DFT results

r²SCAN + T-matrix and Boltzmann transport run on 3C-SiC (space group F-43m), As interstitial, charge +1, 2 unpaired electrons, no free-carrier scattering (remark: this method missed its lab check on dopants that give free carriers; the defect's scattering is probably a little low; leaves out scattering by the defect's spin or reorientation; may not be converged in the phonon mesh) finished: number density of defects degrading the 300 K lattice thermal conductivity by 10% = 1.3e+18 per cm³, number density of defects degrading the 300 K lattice thermal conductivity by 50% = 2.9e+19 per cm³
DD-r²SCAN run on monoclinic HfO2 (space group P21/c), Pb on Hf's site, net spin 0 μB at charge 0 and 1 μB at charge -1 (remark: one charge is never the lowest (negative U); the host also self-traps holes; such barriers missed their lab check, and real ones can be far lower) finished: ΔEb for hole capture, q = -1 (classical, from potential energy curves along the configuration coordinate) = 1.79 eV, Eb (Marcus), hole capture, q = -1 = 1.35 eV
rev-vdW-DF2 run on surface reaction CH3C(O)NCH2_ads → CH3C(O)NCH_ads + H_ads on single-crystal Ru(10-15) (remark: not checked against measurements) finished: ΔrE for separately adsorbed species = -0.01 eV
HSE06 ΔSCF on r²SCAN geometries run on InGaZnO4 (amorphous, quench rate = 3 K/ps), nearest metal to an H on metal at an O vacancy holding one H (charge -1; with two electrons trapped on metals) (remark: not checked against measurements; a learned potential made the glass; most sites may ionize in a larger cell; most sites are probably less stable than at charge +1) finished: 1σ spread of the In 3d core-level binding-energy shift over 5 sites where that atom is In = 0.31 eV
r²SCAN+rVV10//rev-vdW-DF2 run on N2H4 on Mo(110) at an initial Cp coverage of 2.3 nm⁻², 1.75 nm² cell (remark: the same calculation in rev-vdW-DF2 missed its lab check on clean surfaces) finished: E_ads (negative if bound) = -1.36 eV
rev-vdW-DF2 run on SiBr4 adsorbed on Si-terminated ZrSi2(021) (axes c < a < b) finished: max. Br-Si bond length (adsorbate) = 2.23 angstrom
scalar-relativistic Hartree-Fock run on P–Tl pair (neutral atoms, isolated), lowest electronic state found, relative to the separate atoms (remark: not checked against measurements) finished: interaction energy at a separation of 0.25 Å = 11230.4 eV, interaction energy at a separation of 0.3 Å = 7209.0 eV, interaction energy at a separation of 0.35 Å = 4868.7 eV, interaction energy at a separation of 0.4 Å = 3397.9 eV, interaction energy at a separation of 0.45 Å = 2420.6 eV, interaction energy at a separation of 0.5 Å = 1761.9 eV
ωB97X-D3(BJ) run on TS for the homogeneous vapor-phase exchange of ligands that converts NbCl5 and SiH2Cl2 into NbHCl4 and SiHCl3, singlet path finished: breaking Nb–Cl bond length = 2.58 angstrom, Mayer bond order for the Nb-Cl bond being cleaved = 0.54, breaking Si–H bond length = 1.67 angstrom, Mayer bond order for the Si-H bond being cleaved = 0.40, length of the developing niobium–hydrogen bond = 1.83 angstrom, Mayer bond order of the forming Nb-H bond = 0.51